Calculations on an ordered monolayer of the phosphonic acid C12H24F3O3P (R-PO(OH)2 → RPO3H* + ½ H2, R = 12,12,12-trifluorododecyl) on pristine Ta(110) with rev-vdW-DF2 (remark: not checked against measurements; a small difference, which magnifies errors) yield a differential reaction energy per molecule from 3.26 to 3.72 molecules/nm² (negative = favorable) of -2.1 eV and a differential reaction energy per molecule from 3.72 to 4.35 molecules/nm² (negative = favorable) of -3.8 eV.